ordered Sn0.5Ge0.5Te [Pm, #6] / r²SCAN+rVV10 / tin electric field gradient (V_zz): -0.92 ×10²¹ V/m² / η of the EFG at Sn: 0.60 / germanium electric field gradient (V_zz): -2.24 ×10²¹ V/m² / η of the EFG at Ge: 0.06 / abs(C_Q) for Ge: 10.6 MHz / max. NQR freq. (Ge): 1.77 MHz